DFT results

Cu-In compound CuIn4 (P4/mmm, no. 123) | r²SCAN | colour CIELAB (L*) 93 | colour CIELAB (a*) 0.00 | colour CIELAB (b*) -1 | colour CIELAB (C*) 1
TiTaN (P3m1) | r²SCAN | colour CIELAB (L*) 77 | colour CIELAB (a*) -2 | colour CIELAB (b*) 3 | colour CIELAB (C*) 3